Computed values

With r2SCAN with spin–orbit coupling, we obtain for Mn$_{3}$Sc$_{3}$Ge$_{2}$Si (space group P$\bar{6}$2m) an orbital contribution to the Sc magnetic moment with spins oriented along [1 0.47 0] of -0.003 Bohr magnetons, an orbital contribution to the Mn magnetic moment with spins oriented along [1 0.47 0] of 0.016 Bohr magnetons and an orbital moment per Mn atom (M ∥ c) of 0.011 Bohr magnetons.
Calculations on holes in SnSr$_{2}$O$_{4}$ (space group Cmce) with HSE06 with spin–orbit coupling yield a S at carrier concentration 1e+18 cm⁻³ and T = 300 K of 735 μV/K, a S at carrier concentration 1e+19 cm⁻³ and T = 300 K of 537 μV/K, a S at carrier concentration 1e+20 cm⁻³ and T = 300 K of 342 μV/K and a S at carrier concentration 1e+21 cm⁻³ and T = 300 K of 169 μV/K.
With r²SCAN, we obtain for the 193Ir Mössbauer spectrum of Zr2Ir3Ge (space group R-3m) a quadrupole splitting ΔE$_{Q}$ of Ir of -2.50 mm/s, an electric field gradient V$_{zz}$ at Ir of -15.1 ×10²¹ V/m² and an EFG asymmetry parameter η at the Ir site of 0.67.
Calculations on Fe$_{4}$Si (space group I4/m) with r2SCAN with spin–orbit coupling yield an orbital moment per Fe atom (M ∥ c) of 0.056 Bohr magnetons, an orbital moment per Si atom (M ∥ c) of -0.003 Bohr magnetons, an iron orbital moment m$_{orb}$ for S ∥ a of 0.061 Bohr magnetons and a silicon orbital moment m$_{orb}$ for S ∥ a of -0.003 Bohr magnetons.
Calculations on a SrIn$_{2}$P$_{2}$(0001)/CaAgAs(10$\bar{1}$0) junction with r2SCAN+rVV10 with HSE06 band edges (remark: this method missed its lab check) yield a conduction band offset E$_{c}$(SrIn$_{2}$P$_{2}$) − E$_{c}$(CaAgAs) of 0.36 eV.
With r2SCAN with HSE06 band edges, we obtain for the O$_{i}$ defect in Bi$_{2}$Ba$_{2}$O$_{7}$ (space group Imma) a charge-state transition level (0/1+) under the CBM of 0.41 eV.
Calculations on LaCaN (space group P3m1) with r2SCAN+rVV10 yield a lanthanum 5d band centre (filled states only, valence band top at zero) of -2.16 eV, a lanthanum 4f band centre (filled states only, valence band top at zero) of -2.03 eV, an occupation n_2p per N atom of 4.1 and a nitrogen 2p band centre (filled states only, valence band top at zero) of -2.39 eV.
With r²SCAN, we obtain for PdIr$_{2}$Fe$_{3}$ (space group P4/mmm) an electric field gradient V$_{zz}$ at Ir of 8.94 ×10²¹ V/m², an EFG asymmetry parameter η at the Ir site of 0.00, a magnitude of e²qQ/h at the Ir site of 176 MHz and a highest zero-field quadrupole resonance frequency of the Ir nuclei of 88.2 MHz.
Calculations on CuY$_{3}$SiS$_{7}$ (space group P6$_{3}$) with r2SCAN with spin–orbit coupling yield a carrier concentration n = p in the undoped material at 900 K of 7.6e+14 per cm³.
With r2SCAN+U, we obtain for AuMnAgO$_{4}$ (space group Imma) an electric field gradient V$_{zz}$ at Au of 17.5 ×10²¹ V/m², an EFG asymmetry parameter η at the Au site of 0.65, a magnitude of e²qQ/h at the Au site of 232 MHz and a highest zero-field quadrupole resonance frequency of the Au nuclei of 124 MHz.
With r2SCAN with HSE06 band edges, we obtain for the O$_{F}$ defect in InBa$_{2}$O$_{3}$F (space group P4/nmm) (in the growth regime where the defect forms most readily) a ΔE$_{f}$(q = 0) with the Fermi energy at the VBM of 0.50 eV.
With r²SCAN, we obtain for Pd$_{2}$IrSb$_{6}$ (space group P$\bar{3}$1m) an electric field gradient V$_{zz}$ at Ir of -8.29 ×10²¹ V/m², an EFG asymmetry parameter η at the Ir site of 0.00, a magnitude of e²qQ/h at the Ir site of 163 MHz and a highest zero-field quadrupole resonance frequency of the Ir nuclei of 81.7 MHz.
With r2SCAN with HSE06 band edges, we obtain for the V$_{W}$ defect in W$_{2}$LaRbO$_{8}$ (space group C2/m) (4i site at (0.3, 0, 0.07), under the growth conditions most favorable for the defect) a ΔE$_{f}$(q = -6) with the Fermi energy at the VBM of 26.40 eV.
Calculations on holes in Al$_{4}$ZnAs$_{4}$Se (space group R3m) with r2SCAN with spin–orbit coupling yield a (PF/τ)_max (600 K) of 16 ×10¹⁰ W/(m K² s) and a (PF/τ)_max (900 K) of 33 ×10¹⁰ W/(m K² s).
With r2SCAN with spin–orbit coupling, we obtain for Fe$_{2}$WB$_{4}$ (space group Immm) an orbital contribution to the Fe magnetic moment with spins oriented along [0 1 −0.12] of 0.039 Bohr magnetons.
Calculations on Al$_{4}$Cr$_{2}$Zr (space group I4/mmm) with r2SCAN with spin–orbit coupling yield an orbital moment per Cr atom (M ∥ c) of -0.001 Bohr magnetons and a chromium orbital moment m$_{orb}$ for S ∥ a of -0.007 Bohr magnetons.
With r2SCAN+U+rVV10, we obtain for HgCu$_{2}$Br$_{6}$ (space group C2/c) a magnitude of e²qQ/h at the Hg site of 149 MHz and a highest zero-field quadrupole resonance frequency of the Hg nuclei of 74.3 MHz.
With r²SCAN, we obtain for FeNb$_{4}$P (space group P4/mcc) a T$_{C}$ of 248 K, a mean-field estimate of the ordering temperature of 322 K, a Curie-Weiss temperature θ$_{CW}$ of 322 K and a magnon energy bandwidth of 225 meV.
With r2SCAN with HSE06 band edges, we obtain for W on Te's site in BaWTeO5F2 (space group P21/c) (in the growth that favours it most) a ΔE$_{f}$(q = +2) with the Fermi energy at the VBM of -3.31 eV, a ΔE$_{f}$(q = +1) with the Fermi energy at the VBM of -0.09 eV, a ΔE$_{f}$(q = 0) with the Fermi energy at the VBM of 3.25 eV and a ΔE$_{f}$(q = -1) with the Fermi energy at the VBM of 7.04 eV.
Calculations on MnAuAl (space group P63/mmc) with r²SCAN yield a magnitude of e²qQ/h at the Au site of 261 MHz and a highest zero-field quadrupole resonance frequency of the Au nuclei of 131 MHz.
Calculations on PtIrCr$_{2}$ (space group Pmm2) with r²SCAN yield an electric field gradient V$_{zz}$ at Ir of -9.04 ×10²¹ V/m², an EFG asymmetry parameter η at the Ir site of 0.52, a magnitude of e²qQ/h at the Ir site of 178 MHz, a highest zero-field quadrupole resonance frequency of the Ir nuclei of 93.1 MHz, an electric field gradient V$_{zz}$ at Pt of -2.32 ×10²¹ V/m² and an EFG asymmetry parameter η at the Pt site of 0.23.
Calculations on the 197Au Mössbauer spectrum of Sc4Rh2Au (space group R-3m) with r²SCAN yield a quadrupole splitting ΔE$_{Q}$ of Au of -0.15 mm/s, an electric field gradient V$_{zz}$ at Au of -1.40 ×10²¹ V/m² and an EFG asymmetry parameter η at the Au site of 0.00.
Calculations on Cr2RhPt (space group Pmm2) with r²SCAN yield an electric field gradient V$_{zz}$ at Pt of 6.32 ×10²¹ V/m² and an EFG asymmetry parameter η at the Pt site of 0.85.
Calculations on In$_{2}$Ir$_{2}$CoFeTi$_{2}$ (space group P$\bar{4}$m2) with r2SCAN with spin–orbit coupling yield an orbital moment per Fe atom (M ∥ c) of 0.082 Bohr magnetons, an orbital moment per Co atom (M ∥ c) of 0.043 Bohr magnetons, a Fe orbital moment for magnetization along [110] of 0.081 Bohr magnetons and a Co orbital moment for magnetization along [110] of 0.044 Bohr magnetons.